Calculated properties

ZnTcF6 in R-3 | r2SCAN | avg. Bader vol. (Zn) 8.4 Å³ | avg. Bader vol. (Tc) 10.4 Å³ | avg. Bader vol. (F) 14.0 Å³
C13H14BN3O in P1 | r2SCAN+rVV10 | avg. Bader vol. (C) 10.5 Å³ | avg. Bader vol. (H) 6.4 Å³ | avg. Bader vol. (B) 1.6 Å³ | avg. Bader vol. (O) 15.3 Å³ | avg. Bader vol. (N) 19.0 Å³
PbMgCa in Pnma | r2SCAN | avg. Bader vol. (Ca) 16.3 Å³ | avg. Bader vol. (Mg) 9.2 Å³ | avg. Bader vol. (Pb) 57.8 Å³
Au6In5 in Cmmm | r2SCAN | avg. Bader vol. (Au) 23.4 Å³ | avg. Bader vol. (In) 18.7 Å³
GaIn4AgSe8 in P-42m | r2SCAN+rVV10 | avg. Bader vol. (Ag) 23.5 Å³ | avg. Bader vol. (In) 21.0 Å³ | avg. Bader vol. (Ga) 14.9 Å³ | avg. Bader vol. (Se) 33.1 Å³
EuBaI2F2 in P4mm | r2SCAN+rVV10 | avg. Bader vol. (Ba) 24.4 Å³ | avg. Bader vol. (Eu) 20.3 Å³ | avg. Bader vol. (I) 44.2 Å³ | avg. Bader vol. (F) 14.0 Å³
SnZn2Y5 in I4/mcm | r2SCAN | avg. Bader vol. (Y) 19.9 Å³ | avg. Bader vol. (Zn) 32.1 Å³ | avg. Bader vol. (Sn) 45.0 Å³
AgPd4Te in P2_1/m | r2SCAN | avg. Bader vol. (Pd) 16.5 Å³ | avg. Bader vol. (Ag) 15.9 Å³ | avg. Bader vol. (Te) 20.6 Å³
Bi6In12Mg in R-3m | r2SCAN+rVV10 | avg. Bader vol. (Mg) 7.8 Å³ | avg. Bader vol. (In) 26.7 Å³ | avg. Bader vol. (Bi) 35.5 Å³
SnSrTe2 in P2_1/c | r2SCAN+rVV10 | avg. Bader vol. (Sr) 20.3 Å³ | avg. Bader vol. (Sn) 28.6 Å³ | avg. Bader vol. (Te) 46.6 Å³
BeRbCsI4 in P2_1/m | r2SCAN+rVV10 | avg. Bader vol. (Cs) 41.3 Å³ | avg. Bader vol. (Rb) 29.2 Å³ | avg. Bader vol. (Be) 2.7 Å³ | avg. Bader vol. (I) 53.7 Å³
PaSr2Tl3Se6 in C2/m | r2SCAN+rVV10 | avg. Bader vol. (Tl) 32.0 Å³ | avg. Bader vol. (Sr) 19.6 Å³ | avg. Bader vol. (Pa) 20.2 Å³ | avg. Bader vol. (Se) 36.0 Å³
Hf4In2BN in P-3m1 | r2SCAN | avg. Bader vol. (Hf) 14.8 Å³ | avg. Bader vol. (In) 27.7 Å³ | avg. Bader vol. (B) 15.4 Å³ | avg. Bader vol. (N) 12.6 Å³
C16H16N4O in P-1 | r2SCAN+rVV10 | avg. Bader vol. (C) 10.1 Å³ | avg. Bader vol. (H) 5.6 Å³ | avg. Bader vol. (O) 16.7 Å³ | avg. Bader vol. (N) 13.4 Å³
ZnSr4Si3 in Pmm2 | r2SCAN | avg. Bader vol. (Sr) 22.3 Å³ | avg. Bader vol. (Zn) 33.6 Å³ | avg. Bader vol. (Si) 35.9 Å³
C6H6I2N2O in P-1 | r2SCAN+rVV10 | avg. Bader vol. (C) 9.2 Å³ | avg. Bader vol. (H) 4.9 Å³ | avg. Bader vol. (O) 17.6 Å³ | avg. Bader vol. (N) 14.8 Å³ | avg. Bader vol. (I) 44.3 Å³
GaCu2Pd8 in C2/m | r2SCAN | avg. Bader vol. (Pd) 15.3 Å³ | avg. Bader vol. (Cu) 11.3 Å³ | avg. Bader vol. (Ga) 11.6 Å³
Al4Sc2Ba6O15 in P2/c | r2SCAN | avg. Bader vol. (Ba) 22.8 Å³ | avg. Bader vol. (Sc) 8.6 Å³ | avg. Bader vol. (Al) 3.6 Å³ | avg. Bader vol. (O) 15.7 Å³
NiCu2O4 in Fdd2 | r2SCAN+U | avg. Bader vol. (Cu) 8.7 Å³ | avg. Bader vol. (Ni) 9.1 Å³ | avg. Bader vol. (O) 11.3 Å³
VO2F in P1 | r2SCAN | avg. Bader vol. (V) 6.4 Å³ | avg. Bader vol. (O) 14.2 Å³ | avg. Bader vol. (F) 13.3 Å³
Zn4Ca in I4/mmm | r2SCAN | avg. Bader vol. (Ca) 13.4 Å³ | avg. Bader vol. (Zn) 18.8 Å³
PdFeSb4 in P2/m | r2SCAN | avg. Bader vol. (Fe) 13.3 Å³ | avg. Bader vol. (Pd) 19.3 Å³ | avg. Bader vol. (Sb) 24.9 Å³
Zn2Pt8Ti in C2/m | r2SCAN | avg. Bader vol. (Ti) 8.7 Å³ | avg. Bader vol. (Pt) 16.9 Å³ | avg. Bader vol. (Zn) 10.2 Å³
Pt2Zr6C in P2_1/c | r2SCAN | avg. Bader vol. (Zr) 17.3 Å³ | avg. Bader vol. (Pt) 30.7 Å³ | avg. Bader vol. (C) 14.8 Å³
Pd4TiZrHfAs4 in Pm | r2SCAN | avg. Bader vol. (Hf) 13.7 Å³ | avg. Bader vol. (Zr) 13.8 Å³ | avg. Bader vol. (Ti) 10.7 Å³ | avg. Bader vol. (Pd) 18.0 Å³ | avg. Bader vol. (As) 20.7 Å³
ZnNi2Zr2 in Immm | r2SCAN | avg. Bader vol. (Zr) 15.1 Å³ | avg. Bader vol. (Ni) 16.8 Å³ | avg. Bader vol. (Zn) 15.5 Å³
MgHf2Al3 in P63/mmc | r2SCAN | avg. Bader vol. (Mg) 5.5 Å³ | avg. Bader vol. (Hf) 19.6 Å³ | avg. Bader vol. (Al) 21.0 Å³
MgMoO4·H2O in P-1 | r2SCAN | avg. Bader vol. (Mg) 4.7 Å³ | avg. Bader vol. (Mo) 10.9 Å³ | avg. Bader vol. (O) 16.9 Å³ | avg. Bader vol. (H) 1.9 Å³
AlZnRhTi in F-43m | r2SCAN | avg. Bader vol. (Ti) 9.9 Å³ | avg. Bader vol. (Rh) 24.1 Å³ | avg. Bader vol. (Zn) 15.1 Å³ | avg. Bader vol. (Al) 7.9 Å³
Ni2MnV3(PO4)6 in P1 | r2SCAN+U | avg. Bader vol. (Ni) 10.3 Å³ | avg. Bader vol. (Mn) 7.6 Å³ | avg. Bader vol. (V) 7.1 Å³ | avg. Bader vol. (P) 2.8 Å³ | avg. Bader vol. (O) 14.8 Å³
CsK3I4 in P2/c | r2SCAN+rVV10 | avg. Bader vol. (Cs) 40.5 Å³ | avg. Bader vol. (K) 23.6 Å³ | avg. Bader vol. (I) 63.9 Å³
Pd4Sc3Ca in R-3m | r2SCAN | avg. Bader vol. (Ca) 12.8 Å³ | avg. Bader vol. (Sc) 11.2 Å³ | avg. Bader vol. (Pd) 26.0 Å³